Simulation summary

Calculations on the reaction Hf(NMe2)4 → HfC8H24N4(H)* (in which the surface's O-H bond parts, with what it took from the surface in brackets; Hf(NMe2)4 = tetrakis(dimethylamido)hafnium) at a full inhibitor layer of chlorotrimethylsilane (bound by SiMe3Cl + H* → SiC3H9* + HCl; 2.5 per nm²), less one molecule per cell, on amorphous HfO₂ surface bearing 6.7 OH groups per nm² (supercell area 1.19 nm², p_gas = 10 Pa) with transition-state theory on r2SCAN+rVV10 (remark: not checked against measurements; one patch of a glass that a learned potential made; with estimated vibrations) yield a log10(A / s⁻¹) for the reaction from the adsorbed state at 250 °C of 9.9 and a log10 of the first-order rate constant for reaction of the adsorbed species, in s⁻¹, at 250 °C of 8.1.